Calculations on Cr on Al's site in alpha-Al2O3 (R-3c) (charge +2, spin 1/2, about C1 symmetry, nucleus: Cr with 6 O at 1.68 to 1.98 Å, part of the defect and with the most spin) with DD-PBE0 on HSE06 geometries (remark: transition-metal guests' couplings missed their lab check; the orbital term is left out, and may be large) yield an isotropic component of the chromium-53 hyperfine tensor of 28.8 MHz and a chromium-53 anisotropic hyperfine coupling T (A∥ = a$_{iso}$ + 2T) of 26.6 MHz.

Calculations on the point defect $\mathrm{Cr_{Mg}}$ in MgO (charge +2, spin 1, about C2h symmetry, nucleus: Cr with 6 O at 1.92 to 1.99 Å, part of the defect and with the most spin) with DD-PBE0 on HSE06 geometries (remark: transition-metal guests' couplings missed their lab check; the orbital term is left out, and may be large) yield an isotropic component of the chromium-53 hyperfine tensor of 29.4 MHz and a chromium-53 anisotropic hyperfine coupling T (A∥ = a$_{iso}$ + 2T) of -14.0 MHz.